Simulation summary

* Co3NiSi8 (Pm-3m): revPBE (remark: doubtful: it includes the strain energy of another functional's geometry) heat of formation -0.40 eV/atom
* As6 Ga5 Sb1 (P3m1): PET-OMat-S (machine-learned potential) heat of formation -0.19 eV/atom
* intermetallic TiTaRu₂ (Fm3̄m): revPBE heat of formation -0.52 eV/atom
* B3 Mg1 O7 V1 (Cmme): PBE+U heat of formation -2.73 eV/atom
* TlGaBiI (thallium gallium bismuth iodide) (P6₃mc): DFT-PBEsol heat of formation -0.03 eV/atom
* intermetallic SrAg₂Al₂ (I4/mmm): DFT (LDA) heat of formation -0.28 eV/atom
* MgCdZnO₃ (magnesium cadmium zinc oxide) (P3m1): DFT-PBE (remark: doubtful: it includes the strain energy of another functional's geometry) heat of formation -1.64 eV/atom
* Pt2SSe2Te (P3m1): rev-vdW-DF2 heat of formation 0.02 eV/atom
* Sc2InAlN4 (R-3m): SCAN (remark: doubtful: it includes the strain energy of another functional's geometry) heat of formation -1.37 eV/atom
* intermetallic Ca₂TiMnBi₄ (P4̄m2): DFT-PBEsol (remark: doubtful) heat of formation -0.36 eV/atom
* Al1 Ir1 O6 Sb2 (Pmm2): rev-vdW-DF2 heat of formation -1.43 eV/atom
* Cu1 P1 S2 (Amm2): DFT-PBEsol heat of formation 0.08 eV/atom
* LaOI (P4/nmm): SevenNet-0 (machine-learned potential) heat of formation -2.91 eV/atom
* TaWMo2P4 (Pmm2): DFT-PBE heat of formation -0.67 eV/atom
* Al3 As2 B1 P2 (Pmm2): MACE-MPA-0 (machine-learned potential) heat of formation -0.31 eV/atom
* ordered Hf₀.₅Zr₀.₅N (P6̄m2): DFT-PBEsol (remark: doubtful: it includes the strain energy of another functional's geometry) heat of formation -2.12 eV/atom
* Ca1 N2 Si1 (P6̄m2): optB88-vdW (remark: doubtful: it includes the strain energy of another functional's geometry) heat of formation 0.60 eV/atom
* TiBiRu₂O₆ (titanium bismuth ruthenium oxide) (R3): revPBE (remark: doubtful: it includes the strain energy of another functional's geometry) heat of formation -1.23 eV/atom
* C1 Se1 Sn1 Zn1 (I2₁2₁2₁): PBE+D3 heat of formation 0.26 eV/atom
* C1 N3 Nb4 (P3m1): PET-MAD-S 1.6 (machine-learned potential) heat of formation -0.71 eV/atom
* Sn2Pb2Se3Te (Pmmm): DFT (LDA) (remark: doubtful: it includes the strain energy of another functional's geometry) heat of formation -0.36 eV/atom
* Al1 B5 P6 (Amm2): optB86b-vdW (remark: doubtful: it includes the strain energy of another functional's geometry) heat of formation 0.11 eV/atom
* intermetallic VFeCoNi (Pmmm): DFT-PBE (remark: doubtful) heat of formation -0.19 eV/atom
* Cs₂RbNi₃F₉ (cesium rubidium nickel fluoride) (P6₃/mmc): PBE+U heat of formation -2.62 eV/atom